Q: What does DFT-PBEsol give for H<sub>2</sub>LiMg (P4/mmm) (P = 10 GPa)?
A: The volume per atom is 9.5 Å3/atom.